We ran r²SCAN+rVV10 on SnGePt2O8 [Immm] (remark: doubtful: the cell and its end members may not have kept one structure) and found that its formation energy referenced to the Cmmm phases of SnPtO4 and GePtO4 is 14.58 meV/atom.